Simulation summary

Task: estimate the DFT-PBEsol result for PdPtNi2 (space group Cmmm) (on the lattice of FePtNi2).
Answer: average DOS within approximately ±0.2 eV of the Fermi level 1.537 states/eV per atom, ⟨v_F⟩ 2.664 10⁵ m/s, spin polarisation of the electronic states near the Fermi level -53.05 %, maximum local spin moment 0.650 μB, direction-averaged Drude plasma frequency 6.717 eV and orientation-averaged ρλ product 4.747 10⁻¹⁶ Ω m²

Task: estimate the DFT-r2SCAN result for Ti2IrCo5 (space group Amm2).
Answer: average DOS within approximately ±0.2 eV of the Fermi level 1.037 states/eV per atom

Q: What does rVV10 give for TiPtSi2 (space group Pmn21)?
A: The average DOS within approximately ±0.2 eV of the Fermi level is 0.453 states/eV per atom.

Q: What does DFT-r2SCAN give for LaCeH6 (space group R-3m)?
A: The average DOS within approximately ±0.2 eV of the Fermi level is 1.065 states/eV per atom, the spin polarisation of the electronic states near the Fermi level is 99.59 % and the maximum local spin moment is 0.893 μB.